Computed values

Calculations on the metathesis reaction SiHCl(CH₃)₂ + BH₃ → SiH₂ClCH₃ + BH₂CH₃ in the gas phase with r²SCAN-D4//ωB97X-D3(BJ) (remark: not checked against measurements) yield a ΔH‡(298 K) relative to separated reactants on the singlet surface of 34.2 kJ/mol.
Calculations on the gas-phase reaction MoCp2 + cyclo[NHSiH2NHSiH2] → MoH(cyclo[NSiH2NHSiH2])Cp2 (second reactant: a molecular model of a silazane ring of two Si; surface modeled: silicon nitride) with r²SCAN-D4//ωB97X-D3(BJ) (remark: not checked against measurements; a structure keeps a stray imaginary mode) yield a transition-state enthalpy relative to the separated reactants at 298 K for the triplet pathway of 108.2 kJ/mol.
With r²SCAN-D4//ωB97X-D3(BJ), we obtain for the metathesis reaction PtF₆ + TiCl₄ → PtClF₅ + TiCl₃F in the gas phase (remark: not checked against measurements; strong spin-orbit coupling is left out) a transition-state enthalpy relative to the separated reactants at 298 K for the triplet pathway of 0.3 kJ/mol.
With r²SCAN-D4//ωB97X-D3(BJ), we obtain for the gas-phase abstraction Ru(cod)(CO)3 + O → Ru(cyclo[CH2CH2CHCHCH2CHCHCH])(CO)3 + OH (cod: 1,5-cyclooctadiene) (remark: the same calculation in ωB97M-V missed its lab check on activation energies; the saddle lies below the separated products) a transition-state enthalpy relative to the separated reactants at 298 K for the triplet pathway of -133.1 kJ/mol.
With PW6B95-D3(BJ)//ωB97X-D3(BJ), we obtain for the gas-phase protolysis BBr3 + CH3SH → BBr2SCH3 + HBr (remark: the same calculation in ωB97M-V missed its lab check on activation energies) a ΔH‡(298 K) relative to separated reactants on the singlet surface of 39.4 kJ/mol.
Calculations on the gas-phase protolysis MoOClI3 + HI → MoOI4 + HCl with PBE0-D3(BJ)//ωB97X-D3(BJ) (remark: the same calculation in ωB97M-V missed its lab check on activation energies; part of the path wasn't followed, so the barrier may be higher) yield a ΔH‡(298 K) relative to separated reactants on the singlet surface of 26.6 kJ/mol.
Calculations on the gas-phase protolysis Mo(CH2CHCH2)Cp(CO)2 + (CH3)3CNH2 → Mo((CH3)3CNH)Cp(CO)2 + CH3CHCH2 with PW6B95-D3(BJ)//ωB97X-D3(BJ) (remark: the same calculation in ωB97M-V missed its lab check on activation energies) yield a ΔH‡(298 K) relative to separated reactants on the singlet surface of 126.4 kJ/mol.
Calculations on the gas-phase protolysis Mo(N(CH3)2)4 + (CH3)2NNH2 → Mo(CH3N(CH3)NH)(N(CH3)2)3 + HN(CH3)2 with ωB97M-V//ωB97X-D3(BJ) (remark: this method missed its lab check on activation energies; part of the path wasn't followed, so the barrier may be higher) yield a ΔH‡(298 K) relative to separated reactants on the singlet surface of 57.5 kJ/mol.
With PBE0-D3(BJ)//ωB97X-D3(BJ), we obtain for the gas-phase oxidative addition IrCl3 + H2O → IrH(OH)Cl3 (remark: the same calculation in ωB97M-V missed its lab check on activation energies; strong spin-orbit coupling is left out) a transition-state enthalpy relative to the separated reactants at 298 K for the triplet pathway of 46.8 kJ/mol.
Calculations on the protonolysis reaction Sn(CH₃O)₃Cl(g) + CH₃OH(g) → Sn(CH₃O)₄(g) + HCl(g) with PBE0-D3(BJ)//ωB97X-D3(BJ) (remark: the same calculation in ωB97M-V missed its lab check on activation energies; the saddle lies below the separated products) yield a ΔH‡(298 K) relative to separated reactants on the singlet surface of 35.9 kJ/mol.
Calculations on the gas-phase protolysis Cu(P(CH3)3)Cp + HI → Cu(P(CH3)3)I + CpH with ωB97M-V//ωB97X-D3(BJ) (remark: this method missed its lab check on activation energies) yield a ΔH‡(298 K) relative to separated reactants on the singlet surface of 9.7 kJ/mol.
With CCSD(T)//ωB97X-D3(BJ), we obtain for the metathesis reaction RuOF₄ + SiCl₄ → RuOClF₃ + SiCl₃F in the gas phase (remark: not checked against measurements; its basis overbinds saddles with such heavy atoms, so the barrier is probably too low) a ΔH‡(298 K) relative to separated reactants on the singlet surface of 51.4 kJ/mol.
With ωB97M-V//ωB97X-D3(BJ), we obtain for the gas-phase abstraction Ti(CH3CH(CH3)O)4 + OH → Ti(CH3CH(CH2)O)(CH3CH(CH3)O)3 + H2O (remark: this method missed its lab check on activation energies) a ΔH‡(298 K) relative to separated reactants on the doublet surface of -20.8 kJ/mol.
With PBE0-D3(BJ)//ωB97X-D3(BJ), we obtain for the gas-phase formation of Cu(SiCl₃) and HI from CuI and SiHCl₃ by silylation (remark: not checked against measurements; the saddle lies below the separated products) a ΔH‡(298 K) relative to separated reactants on the singlet surface of 58.1 kJ/mol.
Calculations on the gas-phase protolysis GeH3OCH3 + CH3OH → GeH2(OCH3)2 + H2 with r²SCAN-D4//ωB97X-D3(BJ) (remark: the same calculation in ωB97M-V missed its lab check on activation energies) yield a ΔH‡(298 K) relative to separated reactants on the singlet surface of 120.4 kJ/mol.
Calculations on the metathesis reaction TiHF₃ + SiH₄ → TiH₂F₂ + SiH₃F in the gas phase with r²SCAN-D4//ωB97X-D3(BJ) (remark: not checked against measurements; the saddle lies below the separated products) yield a ΔH‡(298 K) relative to separated reactants on the singlet surface of 83.1 kJ/mol.
Calculations on the gas-phase abstraction Cu(P(CH3)3)(acac) + OH → Cu(CH3C(O)CHC(CH2)O)(P(CH3)3) + H2O (acac: acetylacetonate) with PBE0-D3(BJ)//ωB97X-D3(BJ) (remark: the same calculation in ωB97M-V missed its lab check on activation energies) yield a ΔH‡(298 K) relative to separated reactants on the doublet surface of -24.3 kJ/mol.
Calculations on the gas-phase abstraction Ta((CH3)3CN)(N(CH3)2)3 + OH → Ta(CH3C(CH2)(CH3)N)(N(CH3)2)3 + H2O with PW6B95-D3(BJ)//ωB97X-D3(BJ) (remark: the same calculation in ωB97M-V missed its lab check on activation energies) yield a ΔH‡(298 K) relative to separated reactants on the doublet surface of -18.2 kJ/mol.
Calculations on the gas-phase ligand exchange AlH(CH3)2 + SnCl4 → AlH(CH3)Cl + Sn(CH3)Cl3 with PBE0-D3(BJ)//ωB97X-D3(BJ) (remark: not checked against measurements) yield a ΔH‡(298 K) relative to separated reactants on the singlet surface of -8.8 kJ/mol.
Calculations on the protonolysis reaction ReF₆(g) + H₂O₂(g) → Re(OOH)F₅(g) + HF(g) with PW6B95-D3(BJ)//ωB97X-D3(BJ) (remark: the same calculation in ωB97M-V missed its lab check on activation energies; strong spin-orbit coupling is left out) yield a ΔH‡(298 K) relative to separated reactants on the doublet surface of 53.2 kJ/mol.
With PW6B95-D3(BJ)//ωB97X-D3(BJ), we obtain for the gas-phase abstraction Rh(acac)(cod) + CH3 → Rh(CH3C(O)CHC(CH2)O)(cod) + CH4 (acac: acetylacetonate, cod: 1,5-cyclooctadiene) (remark: the same calculation in ωB97M-V missed its lab check on activation energies) a ΔH‡(298 K) relative to separated reactants on the doublet surface of 29.2 kJ/mol.
With PBE0-D3(BJ)//ωB97X-D3(BJ), we obtain for the metathesis reaction ZrF₄ + SiH(CH₃)₃ → ZrHF₃ + SiF(CH₃)₃ in the gas phase (remark: not checked against measurements) a ΔH‡(298 K) relative to separated reactants on the singlet surface of 78.9 kJ/mol.
Calculations on the protonolysis reaction MoI₄(g) + HCOOH(g) → Mo(HCOO)I₃(g) + HI(g) with ωB97M-V//ωB97X-D3(BJ) (remark: this method missed its lab check on activation energies) yield a transition-state enthalpy relative to the separated reactants at 298 K for the triplet pathway of 29.1 kJ/mol.
Calculations on the gas-phase ligand exchange SiH(N(CH3)2)3 + Al(CH3)3 → SiH(CH3)(N(CH3)2)2 + Al(N(CH3)2)(CH3)2 with ωB97M-V//ωB97X-D3(BJ) (remark: not checked against measurements; a lower saddle may exist) yield a ΔH‡(298 K) relative to separated reactants on the singlet surface of 29.8 kJ/mol.